DFT results

r2SCAN+U run on MoPO4 [Pnma, no. 62] finished: atomic volume = 12.1 Å^3/atom
r2SCAN run on Na5BiO5 [C2/m, no. 12] finished: atomic volume = 13.7 Å^3/atom
r2SCAN run on KSr2NbS5 [I4/mcm, no. 140] finished: theoretical density = 3.27 g/cm³
r2SCAN run on Fe5Co7Si8 [P2/m, no. 10] finished: theoretical density = 7.19 g/cm³, formation energy ΔE_cp relative to the most competing phases = 52 meV atom⁻¹, cohesive energy = 5.04 eV atom⁻¹, electronic density of states at the Fermi level N(E_F) = 0.20 per eV per atom
r2SCAN+D4 run on B2H5Cl [P21, no. 4] finished: atomic volume = 12.7 Å^3/atom
r2SCAN run on ordered Sr0.5Ca0.5MnP2 [Amm2, no. 38] finished: formation enthalpy = -0.97 eV atom⁻¹
r2SCAN run on shandite-type Ni3Tl2S2 (remark: the magnetic order is undecided) finished: net magnetic moment μ = 0.06 μ_B/atom
r2SCAN run on Co4SiP3 [Pm, no. 6] finished: theoretical density = 6.57 g/cm³, formation energy ΔE_cp relative to the most competing phases = -17 meV atom⁻¹, cohesive energy = 4.73 eV atom⁻¹, electronic density of states at the Fermi level N(E_F) = 0.31 per eV per atom
r2SCAN+rVV10 run on Ta3NbSe2 [P4mm] finished: atomic volume = 18.9 Å^3/atom
PBEsol, Reuss's bound at 300 K run on Y2ZrO5 [P21/m, no. 11] finished: PBEsol-calculated K_Reuss at 300 K = 143 GPa
r2SCAN run on YHg2 [P6/mmm] finished: net magnetic moment μ = 0.08 μ_B/atom
r2SCAN run on ordered Ga0.5Al0.5F2 [Cmcm, no. 63] finished: atomic volume = 14.5 Å^3/atom